In₂Ga₂PSb₃ in #8, pressure: 1.5 GPa by GGA-PBEsol -> lowest q = 0 optical phonon frequency ν_opt (minus sign if imaginary) 33.50 cm⁻¹